DFT results

formula & symmetry & system & functional & remark & result \\
\hline
Pd$_8$Ga$_2$Ge & Immm & neutral point defect O$_\text{i}$, calculated in a cell of 33 atoms & r²SCAN & - & density of states N(E) averaged over approximately E$_F$ ± 0.4 eV 0.375 states/eV per atom \\
VCoNi$_3$Si$_7$ & Amm2 & point defect As$_\text{Si}$ (site 3 of 5), site fraction 1/14 & r²SCAN & - & density of states N(E) averaged over approximately E$_F$ ± 0.4 eV 0.423 states/eV per atom \\
Ba2Ag3GaAl4 & C222 & - & r²SCAN+D3(BJ) & - & density of states N(E) averaged over approximately E$_F$ ± 0.4 eV 0.531 states/eV per atom \\
WTi$_3$O$_8$ & C2 & - & HSE03 & doubtful: the cells may be in different spin or electronic states, so their differences needn't come from the stated change & density of states N(E) averaged over approximately E$_F$ ± 0.4 eV 0.197 states/eV per atom; degree of spin polarisation around E$_F$ 77.32 %; maximum atom-resolved spin moment 0.515 μ_B \\